We ran LDA on CuAu-type MgIn and found that its density of states N(E) averaged over approximately E_F ± 0.2 eV is 0.367 states/eV per atom and its mean magnitude of the group velocity on the Fermi surface is 13.41 10⁵ m/s.
When HfTiN2O [I4mm, no. 107] is calculated with PBEsol (remark: doubtful), the hole conductivity effective mass (directional harmonic mean) is 0.534 m_e.
When LuSbTe [I4/mmm, no. 139] is calculated with HSE06, the ΔH_f is -1.12 eV per atom.
We ran HSE06 on Ti2AgZn [I4/mmm, no. 139] and found that its ΔH_f is 0.05 eV per atom.
We ran MS-PBEl on Cs3RbCu2P2 [Pm, no. 6] and found that its computed E_g is 1.10 eV.
When Ca2OBrI [C2/m, no. 12] is calculated with r²SCAN, the average volume per atom is 28.3 A^3/atom.
When Pd2InSn [P4/mmm] is calculated with HSE06, the average volume per atom is 17.9 A^3/atom.
We ran PET-OMat-S (machine-learned potential) on BeCd3S4 [P-43m, no. 215] and found that its alloy formation enthalpy from the F-43m parent compounds CdS and BeS is 52.23 meV per atom.
We ran r²SCAN on CaTiCu2Ge [I-4m2, no. 119] (on the lattice of CaTiIr2Ge) and found that its mean nearest-neighbour distance is 2.638 Å and its avg. NN distance at the Cu site (5 neighbors) is 2.549 Å.
When In2AlBAs4 [Amm2, no. 38] (at 4 GPa) is calculated with PBEsol (remark: without LO-TO splitting), the highest phonon wavenumber at q = 0 (without LO–TO splitting) is 562 cm^-1.
We ran r²SCAN on LuCoSi [P4/nmm, no. 129] and found that its elastic stiffness c33 is 136.3 GPa, its elastic stiffness c44 is 76.49 GPa, its Voigt-Reuss-Hill Poisson ratio ν_VRH is 0.229, its longitudinal sound velocity v_l (polycrystalline) is 4.876 km s⁻¹, its speed of sound (shear waves, polycrystal) is 2.892 km s⁻¹ and its Debye characteristic temperature from elastic data is 376.9 K.
When silver thiophosphate (Ag3PS4) [I-42m, no. 121] is calculated with r²SCAN (remark: doubtful), the hole conductivity effective mass (directional harmonic mean) is 0.753 m_e.